Simulation summary

[r²SCAN+U] O₈Ti₄V (P1): bulk modulus = 111 GPa
[r²SCAN] CTa₂Zr (Cmmm): bulk modulus = 188 GPa